a-SiO₂ surface terminated by 4.1 Si-CH₃ nm⁻², reaction RuCp2 → Ru(C5H5)* + C5H5* (opening one of the surface's Si-O bonds; RuCp2 = bis(cyclopentadienyl)ruthenium), A = 1.45 nm² per cell; HSE06-D3(BJ)//r2SCAN+rVV10 (remark: r2SCAN+rVV10 missed its lab check on barriers; may include the release of crowding strain; one patch of a glass that a learned potential made; the saddle may be that of another motion; the slab may have a lower form); activation barrier relative to the adsorbed state: 4.63 eV; transition-state energy relative to the separated reactants: 4.01 eV